When the Ruddlesden–Popper (RP) compound Ca5Zr4O13 (unstressed polar Cmc2₁ phase, ideal Ruddlesden-Popper axes with a ≤ b) is calculated with DFT-LDA (remark: not checked against measurements), the average cation–anion–cation bond angle between linked octahedra is 144.3 deg and the maximum absolute deviation of the lattice angles α, β, γ from 90° is 2.0 deg.